An O atom (bonded to 1 Ga and 2 Zn; 3.84 Å from the defect) at an O vacancy (charge 0; the missing O was bonded to 2 In and 2 Zn; nearest metals Zn at 1.7 Å, In at 1.7 Å, In at 2.3 Å, Zn at 3.0 Å and Ga at 3.5 Å) in amorphous In-Ga-Zn oxide (In:Ga:Zn = 1:1:2) was studied in LAK on r²SCAN geometries (remark: such values missed their lab check; a learned potential made the glass; the structure isn't a minimum in HSE06), where its ¹⁷O quadrupolar coupling constant C_Q equals 4.05 MHz.